Computed values

CaLaSn (I4/mmm, #139)
functional: r2SCAN
La quadrupolar coupling magnitude: 18.7 MHz
position of the highest-frequency peak in the lanthanum NQR spectrum: 4.01 MHz
principal component of the electric field gradient at the tin site: -0.68 ×10²¹ V/m²
tin electric field gradient (EFG) asymmetry parameter: 0.00

Sr₂RuCuN (P4/mmm, #123)
functional: r2SCAN
Ru quadrupolar coupling magnitude: 244 MHz
position of the highest-frequency peak in the ruthenium NQR spectrum: 73.3 MHz
principal component of the electric field gradient at the copper site: 0.99 ×10²¹ V/m²
copper electric field gradient (EFG) asymmetry parameter: 0.00
Cu quadrupolar coupling magnitude: 5.26 MHz
position of the highest-frequency peak in the copper NQR spectrum: 2.63 MHz

Ti₂Co₃Zn₂ (R3̄m, #166)
functional: r2SCAN
Zn quadrupolar coupling magnitude: 9.29 MHz
position of the highest-frequency peak in the zinc NQR spectrum: 2.79 MHz

Sr₂Au₃Ga₄Al (P4̄m2, #115)
functional: r2SCAN
Al quadrupolar coupling magnitude: 6.09 MHz
position of the highest-frequency peak in the aluminum NQR spectrum: 1.83 MHz

CsRbSiTe₂S (C2/m, #12)
functional: r2SCAN+rVV10
S quadrupolar coupling magnitude: 22.0 MHz
position of the highest-frequency peak in the sulfur NQR spectrum: 11.5 MHz

Mg₂PdIn (P4/mmm, #123)
functional: r2SCAN
Pd quadrupolar coupling magnitude: 49.6 MHz
position of the highest-frequency peak in the palladium NQR spectrum: 14.9 MHz
principal component of the electric field gradient at the indium site: -1.72 ×10²¹ V/m²
indium electric field gradient (EFG) asymmetry parameter: 0.00
In quadrupolar coupling magnitude: 32.0 MHz
position of the highest-frequency peak in the indium NQR spectrum: 5.34 MHz

NiPdTe₆ (R3̄, #148)
functional: r2SCAN+rVV10
Pd quadrupolar coupling magnitude: 21.5 MHz
position of the highest-frequency peak in the palladium NQR spectrum: 6.44 MHz
principal component of the electric field gradient at the tellurium site: -18.1 ×10²¹ V/m²
tellurium electric field gradient (EFG) asymmetry parameter: 0.82

Sc4RuIr3 (I4/mmm)
functional: r2SCAN
Ru quadrupolar coupling magnitude: 7.24 MHz
position of the highest-frequency peak in the ruthenium NQR spectrum: 2.17 MHz